Computed values

DFT (r2SCAN) gives HfO2 (hafnium(IV) oxide) (P21/c) (monoclinic baddeleyite, a < b < c, β = 100°, under uniaxial compressive stress along [001]) (remark: the structure may change to another form before the highest stress; past the first instability in r2SCAN) a ΔV/V_0 at a compressive strain of 26% of -15.8 %, a ΔV/V_0 at a compressive strain of 27% of -15.5 %, a ΔV/V_0 at a compressive strain of 28% of -15.3 % and a ΔV/V_0 at a compressive strain of 30% of -15.2 %.

DFT (r2SCAN) gives GaN (gallium mononitride) (P63mc) (hexagonal wurtzite, shear plane (0001), shear direction [2-1-10], cell otherwise free to deform) a shear-induced dilatation at 21% shear strain of -1.0 %, a shear-induced dilatation at 24.5% shear strain of -1.4 %, a shear-induced dilatation at 28% shear strain of -1.9 %, a shear-induced dilatation at 31.5% shear strain of -2.6 % and a shear-induced dilatation at 35% shear strain of -3.4 %.

DFT (r2SCAN) gives CoSi2 (Fm-3m) (fluorite-type structure, in biaxial tension in (100), equal strains in the plane, free along its normal) (remark: past the first instability in r2SCAN) a relative volume change at 26% biaxial strain of 39.7 %, a relative volume change at 28% biaxial strain of 43.4 % and a relative volume change at 30% biaxial strain of 47.2 %.

DFT (r2SCAN) gives Ta (elemental tantalum) (Im-3m) ((112)[-1-11] shear at a constant hydrostatic pressure of 8 GPa, other stress components relaxed, stress and strain relative to the hydrostatic state) (remark: past the first instability in r2SCAN) a shear-induced dilatation at 17.5% shear strain of 0.8 %, a shear-induced dilatation at 19.5% shear strain of 0.9 %, a shear-induced dilatation at 21% shear strain of 1.0 %, a shear-induced dilatation at 22.8% shear strain of 1.2 % and a shear-induced dilatation at 24.5% shear strain of 1.3 %.

DFT (r2SCAN) gives Ge (germanium) (Fd-3m) (biaxial tension, ε_xx = ε_yy, σ_zz = 0, z ⊥ (100)) a relative volume change at 12% biaxial strain of 13.2 %, a relative volume change at 14% biaxial strain of 13.9 %, a relative volume change at 16% biaxial strain of 13.7 %, a relative volume change at 17.3% biaxial strain of 13.3 %, a relative volume change at 18% biaxial strain of 12.9 % and a relative volume change at 19% biaxial strain of 11.0 %.

DFT (r2SCAN) predicts that NbN (niobium(III) nitride) (Fm-3m) ([100] tensile deformation with full transverse and shear relaxation) (remark: in r2SCAN the structure is unstable, or nearly so, even before it's strained) has a volume strain ε_V in tension at ε = 15% of 9.4 %.

DFT (r2SCAN) predicts that an ordered alloy formed by replacing 1 out of every 8 Al atoms with C in AlN (aluminium nitride) (P63mc) (wurtzite phase, neutral Al7CN8 cell with P3m1 symmetry, sheared on the (10-10) plane in the [-12-10] direction, all other stresses relaxed to zero) (remark: run without spin, though a magnetic state lies lower at the highest stress) has a shear-induced dilatation at 19.2% shear strain of -0.6 %, a shear-induced dilatation at 21% shear strain of -0.8 %, a shear-induced dilatation at 22.8% shear strain of -1.0 % and a shear-induced dilatation at 24.5% shear strain of -1.6 %.

DFT (r2SCAN) gives GaAs (F-43m) (in shear on (110) along [1-10], other stresses relaxed) a shear-induced dilatation at 21% shear strain of -0.9 %, a shear-induced dilatation at 24.5% shear strain of -1.2 %, a shear-induced dilatation at 28% shear strain of -1.8 %, a shear-induced dilatation at 31.5% shear strain of -2.5 %, a shear-induced dilatation at 35% shear strain of -3.3 % and a shear-induced dilatation at 38.5% shear strain of -4.2 %.

DFT (r2SCAN) predicts that Si3N4 (trisilicon tetranitride) (P63/m) (β-Si3N4 type, pure shear stress on the (01-10) plane in the [2-1-10] direction) has a shear-induced dilatation at 19.2% shear strain of -1.7 % and a shear-induced dilatation at 20.1% shear strain of -2.0 %.

DFT (r2SCAN) gives BAs (boron monoarsenide) (F-43m) ([110] tensile deformation with full transverse and shear relaxation) a volume strain ε_V in tension at ε = 30% of 17.4 %.

DFT (r2SCAN) predicts that Al2O3 (aluminum(III) oxide) (R-3c) (corundum prototype, shear system (0001)[-1100], all other strains free to relax) (remark: past the first instability in r2SCAN) has a shear-induced dilatation at 21% shear strain of 4.8 %, a shear-induced dilatation at 22.8% shear strain of 5.8 % and a shear-induced dilatation at 24.5% shear strain of 7.0 %.

DFT (r2SCAN) predicts that SiO2 (silicon(IV) oxide) (P3121) (α-quartz phase, under uniaxial compressive stress along [0001]) (remark: past the first instability in r2SCAN) has a ΔV/V_0 at a compressive strain of 14% of -4.6 %, a ΔV/V_0 at a compressive strain of 16% of -4.4 %, a ΔV/V_0 at a compressive strain of 18% of -4.1 %, a ΔV/V_0 at a compressive strain of 19% of -3.8 %, a ΔV/V_0 at a compressive strain of 20% of -3.6 % and a ΔV/V_0 at a compressive strain of 22% of -3.5 %.

DFT (r2SCAN) predicts that Cu (Fm-3m) (in shear on (001) along [110], other stresses relaxed) has a shear-induced dilatation at 1.4% shear strain of 0.0 %, a shear-induced dilatation at 3.5% shear strain of 0.1 %, a shear-induced dilatation at 7% shear strain of 0.4 %, a shear-induced dilatation at 10.5% shear strain of 0.9 % and a shear-induced dilatation at 14% shear strain of 1.5 %.

DFT (r2SCAN) gives TiSi2 (Fddd) (C54 structure, axes b < a < c, in tension along [100], other stresses relaxed) a volume strain ε_V in tension at ε = 1% of 0.9 %, a volume strain ε_V in tension at ε = 2.5% of 2.3 %, a volume strain ε_V in tension at ε = 5% of 4.6 %, a volume strain ε_V in tension at ε = 7.5% of 6.8 %, a volume strain ε_V in tension at ε = 8.8% of 7.9 % and a volume strain ε_V in tension at ε = 10% of 9.0 %.

DFT (r2SCAN) gives NbAl3 (niobium trialuminide) (I4/mmm) (D022 structure, in tension along [110], other stresses relaxed) a volume strain ε_V in tension at ε = 1% of 0.7 %, a volume strain ε_V in tension at ε = 2.5% of 1.9 %, a volume strain ε_V in tension at ε = 5% of 3.8 %, a volume strain ε_V in tension at ε = 7.5% of 5.6 %, a volume strain ε_V in tension at ε = 10% of 7.4 % and a volume strain ε_V in tension at ε = 12.5% of 9.2 %.

DFT (r2SCAN) gives SiC (carborundum) (F-43m) ([100] tensile deformation with full transverse and shear relaxation) a volume strain ε_V in tension at ε = 1% of 0.5 %, a volume strain ε_V in tension at ε = 2.5% of 1.3 %, a volume strain ε_V in tension at ε = 5% of 2.8 %, a volume strain ε_V in tension at ε = 7.5% of 4.4 %, a volume strain ε_V in tension at ε = 10% of 6.2 % and a volume strain ε_V in tension at ε = 12.5% of 8.1 %.